compound & symmetry & functional & remark & E$_m$(V_O) along the lowest-barrier path (HSE06) [eV] \\
\hline
bismuth oxyiodide & P4/nmm & HSE06 (on a learned potential's structures, which DFT didn't relax again where its forces were small, with any size correction from that potential's own relaxations, and in HSE06's lattice) & here with no correction for the supercell's size & 0.61 \\